Simulation summary

Q³ α-cristobalite SiO₂(101) surface (4.9 SiOH nm⁻²), band of the O-H stretch of weakly hydrogen-bonded OH bonded to Si (the higher in wavenumber of 2 such; 2 modes per cell) at the reacting site before the step O-SiMe3* + MoO2Cl2 → O-MoO2Cl* + SiMe3Cl (earlier: SiMe3(NMe2) binds at O-H and loses NMe2 as HNMe2), 1.6 nm² cell
functional: PBEsol
remark: such values missed their lab check in r2SCAN+rVV10
harmonic wavenumber (intensity-weighted mean): 3574 cm-1

hydroxylated m-HfO₂(1̄11) with 2.3 terminal and 2.3 bridging OH groups per nm², band of the scissor of CH2 bonded to C and Ga (2 modes per cell) at the reacting site after the step O-H* + GaEt3 → O-GaEt2* + C2H6, 1.3 nm² cell
functional: r²SCAN+rVV10
remark: such values missed their lab check in r2SCAN+rVV10; the product may have lower forms
harmonic wavenumber (intensity-weighted mean): 1439 cm-1
harmonic wavenumber with D in place of H: 1052 cm-1